DFT results

Bi2SiO5 (space group Cmc21) by GW (G0W0@HSE06) => strong-absorption edge at α = 10 × 10⁴ cm⁻¹ 5.837 eV, reflectivity R(λ = 589 nm) 12.40 %, refractive index at 589 nm 2.087, extinction coefficient k at 589 nm 0.000, refractive index at 193 nm 3.344, extinction coefficient k at 193 nm 0.986